DFT results

Crystal; Symmetry; Method; Single-crystal elastic constant C44 [GPa]; Polycrystalline Poisson's ratio ν (Hill average); Speed of sound (longitudinal, polycrystalline) [km/s]; Transverse elastic wave velocity in the polycrystal [km/s]; Debye temperature from elastic constants [K]
Zr4N5; I4/m; MACE-MPA-0 (machine-learned potential); 113.9; 0.248; 7.371; 4.267; 596.2